{"formula": "NaLuSe2", "sg": "R-3m", "case": "(11-20) surface, 6.0 Å film", "xc": "LDA", "E_vac − E_VBM [eV]": 4.8}
{"formula": "O6Ti2V (100) surface", "sg": "Pnnm", "case": "7.0 Å thick layer", "xc": "HSE12s", "remark": "doubtful: this k-mesh is coarse for a metal", "E_vac − E_VBM [eV]": 8.0}
{"formula": "BaSe3 (001) surface", "sg": "Cmcm", "case": "5.8 Å thick layer", "xc": "GGA-PBEsol", "E_vac − E_VBM [eV]": 4.8}
{"formula": "AgScTe2 (101) surface", "sg": "P-42_1m", "case": "15.1 Å thick layer", "xc": "r²SCAN", "E_vac − E_VBM [eV]": 5.2}
{"formula": "Ag2S2SnTe (100) surface", "sg": "Cmc2_1", "case": "18.4 Å thick layer", "xc": "HSE", "E_vac − E_VBM [eV]": 5.8}
{"formula": "Ba2HfO4 (001) surface", "sg": "I4/mmm", "case": "6.7 Å thick layer", "xc": "revTPSS", "E_vac − E_VBM [eV]": 3.7}
{"formula": "CuF12V2", "case": "O(F) (site 6 of 6) in a sheet, 8.33% O substitution", "xc": "HSE", "remark": "doubtful", "E_vac − E_VBM [eV]": 9.6}
{"formula": "SnTaNbO6", "sg": "Cm", "case": "(010) surface, 7.7 Å film", "xc": "mBEEF", "E_vac − E_VBM [eV]": 6.6}
{"formula": "CaI6Sr2", "case": "Se(I) (next to 2 Ca and 1 Sr) in a sheet, on 1 of 18 sublattice sites", "xc": "r²SCAN", "E_vac − E_VBM [eV]": 6.6}
{"formula": "Cs2F4V (100) surface", "sg": "I4/mmm", "case": "6.3 Å thick layer", "xc": "HSE", "remark": "not the ground state", "E_vac − E_VBM [eV]": 2.5}
{"formula": "SSeTlY (11-20) surface", "sg": "P6_3mc", "case": "4.0 Å thick layer", "xc": "HISS", "E_vac − E_VBM [eV]": 6.2}
{"formula": "CdGeBr4", "sg": "C2/m", "case": "sheet, 2 layers", "xc": "LDA", "E_vac − E_VBM [eV]": 6.7}
{"formula": "Al2As5B2In (11-20) surface", "sg": "R3m", "case": "5.7 Å thick layer", "xc": "r2SCAN+D3(BJ)", "E_vac − E_VBM [eV]": 4.6}
{"formula": "Pb4SSeTe2 (010) surface", "sg": "C2/m", "case": "8.8 Å thick layer", "xc": "GGA-PBEsol", "E_vac − E_VBM [eV]": 4.7}
{"formula": "MgZn2S3", "sg": "Imm2", "case": "(010) surface, 5.8 Å film", "xc": "sX-LDA", "E_vac − E_VBM [eV]": 7.0}
{"formula": "Cl6Li2RbY (11-20) surface", "sg": "R-3", "case": "6.5 Å thick layer", "xc": "GGA-PBEsol", "E_vac − E_VBM [eV]": 7.0}
{"formula": "AgCl5K4 (100) surface", "sg": "I4", "case": "14.3 Å thick layer", "xc": "PBEsol+D3", "E_vac − E_VBM [eV]": 4.9}
{"formula": "Si4CGe3", "sg": "P3m1", "case": "(11-20) surface, 3.7 Å film", "xc": "r2SCAN+rVV10", "E_vac − E_VBM [eV]": 5.2}
{"formula": "Rb2ZrBr6", "case": "(111) film, about 12 Å thick (on the ordered crystal's own axes), with Cs for the outermost Rb", "xc": "HSE", "E_vac − E_VBM [eV]": 6.9}
{"formula": "LaHfSbO6", "sg": "P312", "case": "(11-20) surface, 5.4 Å film", "xc": "HSE", "E_vac − E_VBM [eV]": 7.7}
{"formula": "ordered Mg0.2Cd0.8Se", "case": "thin film exposing the (010) face, ~9 Å slab cut parallel to the {110} planes of the cubic parent structure", "xc": "r²SCAN", "E_vac − E_VBM [eV]": 6.1}
{"formula": "As2Cs2Ga2O (110) surface", "sg": "C2/m", "case": "3.8 Å thick layer", "xc": "HISS+SOC", "E_vac − E_VBM [eV]": 3.6}
{"formula": "GeNaP (11-20) surface", "sg": "P6_3mc", "case": "3.6 Å thick layer", "xc": "HSE", "E_vac − E_VBM [eV]": 4.0}
{"formula": "BeHgS2", "sg": "R3m", "case": "(11-20) surface, 3.7 Å film", "xc": "GGA-PBEsol", "E_vac − E_VBM [eV]": 6.3}